Calculated properties

* GaSiCN (space group No. 156): r²SCAN E_form -0.50 eV per atom